Computed values

Compound  Space group  Functional  Result
Ta2W2As  P4mm, No. 99  r2SCAN  mass per unit volume 15.82 g cm⁻³; formation energy with respect to competing phases 90 meV/atom; atomisation energy per atom 7.18 eV/atom; density of states at the Fermi level 0.32 per eV per atom
KHg2I  Cmcm  r2SCAN+rVV10  mass per unit volume 6.74 g cm⁻³; formation energy with respect to competing phases 88 meV/atom; atomisation energy per atom 1.71 eV/atom
SrLaCu2Ge2N2  P4mm  r2SCAN  mass per unit volume 6.53 g cm⁻³; formation energy with respect to competing phases 11 meV/atom; atomisation energy per atom 4.56 eV/atom; density of states at the Fermi level 0.23 per eV per atom
HgZn2Te3  Cc, No. 9  r2SCAN+rVV10  mass per unit volume 6.57 g cm⁻³; formation energy with respect to competing phases 4 meV/atom; atomisation energy per atom 2.34 eV/atom